DFT results

| formula | system | method | shortest H-Cu distance [Å] | Bader charge of the H solute [e] | expansion normal to the boundary, relative to the clean one [Å] |
|---|---|---|---|---|---|
| H at the Σ5 (310)[001] symmetric tilt grain boundary in fcc Cu | interstitial, 1.24 solute atoms per nm² | r2SCAN | 1.78 | -0.29 | 0.04 |